Task: estimate the HSE06-D3(BJ) result for the band of the bend of OH bonded to Si (mixed with the motion of the slab's own bonds; Si-O stretch of OH bonded to Si; 2 modes per cell) at the reacting site before the step O-HfCl3* + H2O2 → O-HfCl2(OOH)* + HCl (earlier: HfCl4 binds at O-H and loses Cl as HCl) on α-cristobalite SiO2(101) slab bearing 4.9 single silanols (≡Si-OH) per square nanometer of surface (1.6 nm² supercell) (remark: such values missed their lab check in r2SCAN+rVV10; less sure, as it couples to atoms that were held).
Answer: intensity-weighted average harmonic wavenumber 866 cm^-1

Q: What does PBEsol give for the band of the rock of CH3 bonded to C (the lower in wavenumber of 2 such; 2 modes per cell) at the reacting site after the step Si-H* + Hf(MeCp)2Me(OMe) → Si-Hf(MeCp)2(OMe)* + CH4 on H/Si(100)-(2×1) at 1 ML coverage (one H on each dimerized Si) (1.2 nm² supercell) (remark: the product may have lower forms)?
A: The intensity-weighted average harmonic wavenumber is 952 cm^-1.